First-principles data

HF₂⁻-mediated Si–N bond breaking in the SiF₃-NHSiH₃ cluster model of silicon nitride in water, 3 additional explicit water molecules, 1 M etchant, associative mechanism / ωB97M-V/C-PCM//B3LYP-D4 (remark: this method missed its lab check; the change with temperature is unreliable; ωB97M-V's Si-N barriers are far below those from measured etch rates) / log₁₀(k_TST/s⁻¹) per bond (80 °C, [etchant] = 1 M): 7.0
bixbyite indium oxide (Ia3̄), Fe interstitial (Feᵢ) / r2SCAN with HSE06 band edges (remark: a lower state may be missing; a further charge may be stable) / lowest charge state that is stable: 1 e